Simulation summary

Within MACE-MPA-0+D3(BJ) (machine-learned potential), Al₃Ga₂InAs₆ (No. 156) (-0.8% [112̄0] uniaxial strain) is found to have a strain energy of 0.411 meV/atom and a uniaxial tensile stress (negative in compression) of -0.698 GPa.
ZnHgSe₂ (No. 8) (-1.5% [112̄0] uniaxial strain) was studied in r²SCAN, where its strain energy equals 1.117 meV/atom and its uniaxial tensile stress (negative in compression) equals -0.773 GPa.
GaPtV (No. 63) (-1.5% [010] uniaxial strain) was studied in MACE-MPA-0 (machine-learned potential), where its strain energy equals 1.573 meV/atom and its uniaxial tensile stress (negative in compression) equals -2.450 GPa.
Within PET-OMat-S (machine-learned potential), C14 Co₂Ta (No. 194) ((101̄0) in-plane biaxial strain of +2.4%) is found to have a strain energy of 16.99 meV/atom and an average in-plane stress (tensile positive) of 8.612 GPa.
Within EAM (force field), Al₃Ag₇ (No. 12) (+2.25% shear, axes [001] and [010]) is found to have a strain energy of 1.152 meV/atom and a shear stress σs of 0.974 GPa.
Within GGA-PBEsol, La₂BaO₄ (No. 63) (+1.5% strain along the [100] axis, no transverse cell relaxation) is found to have a strain energy of 2.080 meV/atom and a uniaxial tensile stress (negative in compression) of 2.729 GPa.
Within GGA-PBEsol, Co₆Ru (No. 12) ((100) in-plane biaxial strain of +1%) (remark: doubtful) is found to have a strain energy of 2.189 meV/atom.
Within vdW-DF2, Ag₃LaSb₂ (No. 164) (+1.12% shear, axes [11̄00] and [112̄0]) is found to have a strain energy of 0.333 meV/atom and a shear stress σs of 0.296 GPa.
AgF₂H (No. 166) ((0001)-plane biaxial strain: +2%, cell clamped out of plane) was studied in DFT-LDA, where its strain energy equals 3.666 meV/atom and its average in-plane stress (tensile positive) equals 2.112 GPa.
Within SevenNet-0 (machine-learned potential), In₂Au₂Sb (No. 164) ((0001) in-plane biaxial strain of +1%) is found to have a strain energy of 0.655 meV/atom and an average in-plane stress (tensile positive) of 0.401 GPa.
In₂SrBa₂As₄ (No. 12) ((001) in-plane biaxial strain of +0.8%) was studied in GGA-PBEsol, where its strain energy equals 0.811 meV/atom and its average in-plane stress (tensile positive) equals 0.580 GPa.
Within PET-MAD-S 1.6 (machine-learned potential), Ti2Mo2CN (Imm2) (-3% biaxial strain in the (100) plane) is found to have a strain energy of 28.57 meV/atom and an average in-plane stress (tensile positive) of -12.96 GPa.
Within SevenNet-0 (machine-learned potential), Sr₂Ba₂Se₃Te (No. 47) ((001)-plane biaxial strain: +2%, cell clamped out of plane) is found to have a strain energy of 7.553 meV/atom and an average in-plane stress (tensile positive) of 1.595 GPa.
AlNi₂Mg₂ (No. 71) (+2.25% shear, axes [001] and [100]) was studied in EAM (force field) (remark: doubtful: it relaxed to a cell whose proportions differ from the given one's by over 8%), where its strain energy equals 0.396 meV/atom and its shear stress σs equals 0.319 GPa.
Within SevenNet-l3i5 (machine-learned potential), Fe9CoPt2 (C2/m) (+1.5% biaxial strain in the (001) plane) is found to have a strain energy of 4.688 meV/atom and an average in-plane stress (tensile positive) of 3.787 GPa.
Within rVV10, C₄H₁₀Cl₂N₁₀Zn (No. 15) ((001) in-plane biaxial strain of +1.2%) is found to have a strain energy of 0.261 meV/atom and an average in-plane stress (tensile positive) of 0.310 GPa.